With r2SCAN, we obtain for Sn2SiGe3Se12 (space group P1) a mean atomic volume of 29 Å³ per atom.
Calculations on Y2TeSe (space group P4mm) with r2SCAN yield a cell length a of 4.142 Å and a c-axis lattice parameter of 6.265 Å.
With SevenNet-0 (machine-learned potential), we obtain for Ga3AlP2Sb2 (space group R3m) a G_VRH of 16.86 GPa, an E_VRH of 45.19 GPa, an elastic stiffness constant C11 of 70.67 GPa, an elastic stiffness constant C12 of 33.50 GPa, an elastic stiffness constant C13 of 31.90 GPa and an elastic stiffness constant C33 of 90.74 GPa.
With MACE-MPA-0 (machine-learned potential), we obtain for Ba2Pb2TaNb3O12 (space group I4mm) a B0 of 167 GPa.
With MS-PBEl, we obtain for a (001)-oriented surface of Zr2VN2 (space group C2/m) (11.0 Å film) a DOS within ~0.2 eV of EF of 0.489 states/eV per atom and an electron spin polarization in an energy window around EF of 31.24 %.
Calculations on a (010)-oriented surface of Rb2Cd2OSe2 (space group C2/m) (8.5 Å film) with HSE06 yield an EA of 2.6 eV.
Calculations on Sc6Ag5Bi (space group Immm) with HSE06 yield a DOS within ~0.4 eV of EF of 0.577 states/eV per atom.
With sX-LDA, we obtain for Sn3TeSe8 (space group R-3m) (remark: doubtful: the gap is so narrow that the bands may be crossed or inverted) a computed Eg^dir of 0.882 eV.
Calculations on the (11-20) surface of La2PdCuGe2 (space group P-6m2) (4.3 Å film) with r2SCAN yield a γ_surf of 1.2 J/m^2.
Calculations on a (010)-oriented surface of Pd2Au3In8 (space group Cmmm) (13.0 Å film) with PET-OMat-S (machine-learned potential) yield a γ_surf of 0.8 J/m^2.
With mTASK, we obtain for a (010)-oriented surface of RbBr2Cl (space group Cm) (12.8 Å film) a computed VBM–CBM gap of 3.1 eV.
Calculations on a (110)-oriented surface of PtNi2CuAl4 (space group P4mm) (6.2 Å film) with r2SCAN yield a workfunction of 4.8 eV.
Calculations on VRuGa (space group I4mm) with PBEsol (remark: without LO-TO splitting) yield a highest optical phonon frequency at Γ of 333 cm⁻¹.
With r2SCAN, we obtain for N_O in Zr3C2O (space group C2/m) (1 in 6) a cell length a of 5.724 Å, a cell length b of 9.909 Å, a c-axis lattice parameter of 5.735 Å, a mean distance between the dopant and its 6 nearest neighbours of 2.337 Å and a lattice volume change on a per-atom basis of -0.067 %.
With PBEsol, we obtain for a (10-11)-oriented surface of BaGa2Ge2 (space group P-3m1) (13.4 Å film) a DOS within ~0.2 eV of EF of 0.141 states/eV per atom.
With LDA, we obtain for a (010)-oriented surface of Sc2S2Te (space group Immm) (7.6 Å film) an EA of 4.6 eV.
With WC, we obtain for the (101) surface of HfNb2Si2 (space group P4/mbm) (10.8 Å film) a DOS within ~0.2 eV of EF of 0.570 states/eV per atom.
Calculations on a (100)-oriented surface of FePdNi4 (space group C2/m) (15.1 Å film) with optPBE-vdW yield a DOS within ~0.2 eV of EF of 1.038 states/eV per atom, an electron spin polarization in an energy window around EF of -68.89 % and a maximum atom-resolved spin moment of 2.798 Bohr magnetons.
Calculations on a (100)-oriented surface of WAlO4 (space group Cmmm) (15.9 Å film) with PBEsol yield a workfunction of 7.0 eV.
Calculations on BaBiS2F (space group P4/nmm) with r2SCAN+SOC (remark: doubtful: it includes the strain energy of another functional's geometry) yield a formation energy from the elements of -1.9 eV/atom.
With PBEsol, we obtain for a (010)-oriented surface of SrSnS2 (space group P2_1/m) (10.4 Å film) an E_vac − E_VBM of 3.8 eV.
Calculations on Se_Te (site 4 of 5) in CdHg3ZnTe5 (space group R3m) (1 in 20) with PET-OMat-S (machine-learned potential) yield a substitutional energy of -0.1 eV.
With HSE06, we obtain for the (10-10) surface of Ti2CSb (space group P63/mmc) (5.6 Å film) a workfunction of 3.2 eV.
With mBEEF, we obtain for Bi substituting for Se in Hf2TiS4Se2 (space group P-3m1) (1 in 8) (remark: doubtful: it includes the strain energy of another functional's geometry) a substitutional energy of 2.6 eV.
With r2SCAN+D3(BJ), we obtain for a nanosheet of IrSF (space group P3m1) (4 layers) a cleaving energy of 0.6 J/m^2.
Calculations on C_B in Mg2Sc2Ir4B (space group I4/mmm) (1 in 4) with PET-OMat-S (machine-learned potential) yield a substitutional energy of 1.4 eV.
Calculations on Cu2ZnGeTeSe3 (space group P1) with PET-MAD-S 1.6 (machine-learned potential) yield a G_VRH of 25.89 GPa, an E_VRH of 67.75 GPa, a highest zone-center phonon frequency of the computed cell of 234.1 cm⁻¹, a mixing enthalpy with respect to I-4 Cu2ZnGeTe4 and I-4 Cu2ZnGeSe4 of 10.97 meV atom⁻¹, a polycrystalline Poisson's ratio ν (Hill average) of 0.308 and a polycrystalline P-wave velocity of 4.066 km s⁻¹.
With GAM, we obtain for a (001)-oriented surface of Ta3Zn2N (space group P4_132) (3.5 Å film) (remark: doubtful: it includes the strain energy of another functional's geometry) a γ_surf of 3.0 J/m^2.
With HISS, we obtain for a nanosheet of MgMn2Cl6 (space group C2/m) (2 layers) (remark: not the ground state) an EA of 2.7 eV.
Calculations on a (10-11) film of Ba4Au3 (about 9 Å thick, with Ca for the outermost Ba) with PBEsol yield a nearest-neighbor distance averaged over all atoms of 3.107 Å, a vertical height h between the lowest and highest atoms of 8.061 Å and a substituent–host NN distance in the slab of 2.969 Å.
With LDA, we obtain for a (110)-oriented surface of HfCu4Zn4 (space group I4/mmm) (11.9 Å film) a computed VBM–CBM gap of 0.0 eV.
With HSE06, we obtain for neutral Vac_Te (site 3 of 5) in Pb4Sn3Se2Te5 (space group Cm) (42-atom cell) a computed largest energy gap near the Fermi level of 0.320 eV and a computed occupied-unoccupied gap of 0.128 eV.